Computed values

With r2SCAN ΔSCF on r2SCAN+rVV10 geometries, we obtain for a surface Al atom (bonded to 9 Al, and to C of the adsorbate; level with the adsorbate-free surface's top heavy atom) beside the adsorbed product of the step Ru(dmbd)(CO)3 → Ru(dmbd)(CO)2* + CO* (dmbd = 2,3-dimethylbutadiene) on bare Al(111) (coverage 0.91 per nm²) (remark: its lab check passed, but had no case like this; the product may have lower forms) an Al 2p3/2 binding energy (referenced to the Fermi level, calibrated to one measured line) of 72.92 eV, an Al 2p3/2 CLS relative to the substrate component of 0.27 eV, an initial-state contribution to the Al 2p3/2 core-level shift relative to the substrate peak of 0.16 eV and a final-state relaxation term in BE(Al 2p3/2) − BE(substrate Al 2p3/2) of 0.11 eV. With PBE0-D3(BJ)/SMD//B3LYP-D4 with 12 explicit outer waters, we obtain for the aqueous equilibrium [Au(H2O)2]⁺ + C6H4N3⁻ ⇌ [Au(C6H4N3)(H2O)] + H2O (ligand, in any protonation state: benzotriazole) (remark: the same calculation in ωB97M-V/SMD missed its lab check; the method's mean absolute error on like measurements is 2.2 log units) a log10 of the complex formation constant at 25 °C of 14.1. Calculations on the reaction cyclo[CCH2CH2CH(O)CHCH2CH2CH]* + O* → cyclo[CCH(O)CH2CH2CCHCH2CH2]* + OH* on Ru(0001) with optB88-vdW//rev-vdW-DF2 (remark: not checked against measurements) yield a surface reaction energy ΔE, each adsorbate in its own cell of 0.50 eV. Calculations on aluminum at the lanthanum position next to a hydrogen interstitial defect in hexagonal lanthanum oxide (ground-state configuration in each charge state) with r2SCAN meta-GGA (remark: not checked against measurements) yield a lowest diagonal component of the elastic dipole tensor in its principal axes, for charge state +1 and a Fermi level at the valence band edge (positive if it swells the crystal) of -10.5 eV, a middle of the three eigenvalues of the elastic dipole P, charge state q = +1, Fermi level pinned at the VBM, P > 0 for expansion of -8.1 eV and a highest elastic dipole principal value for the defect with charge +1, Fermi level at the top of the valence band (expansion positive) of 4.0 eV. With detailed balance with unit sticking on optB88-vdW//rev-vdW-DF2, we obtain for Al(CH₃CH(CH₂)CH₃)3(ads) on IrAl(110) terminated by a mixed Al/Ir layer (remark: the same calculation in rev-vdW-DF2 missed its lab check on binding energies) a log10 of the rate constant for desorption in s⁻¹ at 200 °C of -1.5, a log10 of the rate constant for desorption in s⁻¹ at 300 °C of 2.2 and a log10 of the rate constant for desorption in s⁻¹ at 400 °C of 4.7. Calculations on tetrakis(dimethylamido)zirconium adsorbed on amorphous Al₂O₃ surface with an OH density of 7.2 nm⁻² (1.11 nm² supercell) with r2SCAN+rVV10 (remark: crowded by its periodic images; includes a surface proton's move; one patch of a glass that a learned potential made; the slab has a lower form) yield a d_min(N_molecule–Al_surface) of 1.92 Å, a d_min(Zr_molecule–O_surface) of 2.38 Å, a maximum Zr-N bond elongation upon adsorption of 18 % and a net Bader charge on the adsorbed molecule of -0.01 e. With r2SCAN+rVV10, we obtain for the reaction Sn* + 4 F* + Si(CH3)3(OCH3)(g) → Sn vacancy + SnF3(OCH3)(g) + SiF(CH3)3(g) at a top Sn atom (originally bonded to 6 F) on (001)-oriented SnF₄ surface (1.65 nm² surface cell) (remark: this method missed its lab check on which materials etch) an overall reaction energy per atom removed of 4.24 eV. Calculations on diffusion of the pair of substitutional Si and a vacancy on Ti sites along the Σ3 (111)[1-10] symmetric tilt grain boundary in rock-salt TiN with r2SCAN meta-GGA (remark: not checked against measurements) yield an energy of the defect at the boundary minus that of the same defect in bulk TiN of 0.13 eV.